Simulation summary

Scandium at the hafnium position complexed with lutetium at the hafnium position (Sc<sub>Hf</sub>–Lu<sub>Hf</sub>) in monoclinic HfO<sub>2</sub> (charge -1, spin 1/2, about C1 symmetry, nucleus: O with 2 Hf at 2.03 to 2.12 Å and 1 Sc at 2.06 Å, 2.73 Å from the atom with the most spin) was studied in PBEsol on HSE06 geometries (remark: this charge is never the stable one), where its a<sub>iso</sub>(¹⁷O) equals -7.21 MHz, its axial component of the ¹⁷O hyperfine tensor, (A∥ − A<sub>iso</sub>)/2 equals -15.7 MHz, its C<sub>Q</sub>(¹⁷O) equals -1.66 MHz and its atomic spin population (Voronoi partitioning) equals 0.102 electrons.
Silicon at the zirconium position complexed with fluorine at the oxygen position (Si<sub>Zr</sub>–F<sub>O</sub>) in monoclinic ZrO<sub>2</sub> (charge 0, spin 1/2, on the O site with 4 Zr at a mean 2.21 Å, about C1 symmetry, nucleus: O with 3 Zr at 2.07 to 2.15 Å, 2.85 Å from the atom with the most spin) was studied in r2SCAN on HSE06 geometries (remark: this charge is never the stable one; in a test radical the isotropic part was over 25% off the all-electron value), where its a<sub>iso</sub>(¹⁷O) equals -28.2 MHz and its axial component of the ¹⁷O hyperfine tensor, (A∥ − A<sub>iso</sub>)/2 equals -2.64 MHz.